Computed values

Compound  Space group  Case  Theory  Electron affinity [eV]
Ni2Mn3O8(100)  C2/m  outermost layer Ni, subsurface 4 O, from the bulk band edges  hybrid DFT (HSE06)  3.62
elpasolite Rb2KFeF6(100)  -  outermost layer KFeF4, subsurface F, from the bulk band edges  r2SCAN+U  2.71